Calculated properties

r2SCAN+D3(BJ) predicts that a two-dimensional structure of Hf₃Se₂ [I4/mmm] (number of layers: 3) has a calculated band gap of 0.0 eV.

HSE06 predicts that the (101̄0) face of Ga₃Rh₂RuSc₃ [P6̄2m] (film 12.6 angstroms in thickness) (remark: doubtful: it includes the strain energy of another functional's geometry) has a surface energy of 1.7 J/m².